DFT results

orthorhombic Zn3Er [Pnma, no. 62] by DFT (r2SCAN) -> cell volume per atom 17.5 Å3/atom
monoclinic PuCu2Tl2S4 [C2/m, no. 12] by DFT (r2SCAN) -> cell volume per atom 22.6 Å3/atom
Na3Tl3SnCl8 [R-3m] by r2SCAN+rVV10 -> cell volume per atom 28.2 Å3/atom
monoclinic In2Ca3 [C2/c, no. 15] by DFT (r2SCAN) -> cell volume per atom 31.2 Å3/atom